Simulation summary

monoclinic HfO₂ (P2₁/c, No. 14), Moᵢ, charge -1, spin 1/2, about C1 symmetry, nucleus: O with 4 Hf at 2.16 to 2.25 Å, 3.04 Å from the atom with the most spin; PBEsol on HSE06 geometries; ¹⁷O A_iso: -31.0 MHz; axial component of the ¹⁷O hyperfine tensor, (A∥ − A_iso)/2: -4.55 MHz; ¹⁷O quadrupolar coupling constant CQ: -0.57 MHz; N↑ − N↓ in the atom's Voronoi cell: 0.047 electrons
α-quartz SiO₂ (P3₂21, No. 154), N_O-N_O, charge +1, spin 1/2, about C1 symmetry, nucleus: O with 2 Si at 1.59 to 1.64 Å, 3.59 Å from the atom with the most spin; r2SCAN on HSE06 geometries (remark: in a test radical the isotropic part was over 25% off the all-electron value); ¹⁷O A_iso: -15.5 MHz; axial component of the ¹⁷O hyperfine tensor, (A∥ − A_iso)/2: -2.34 MHz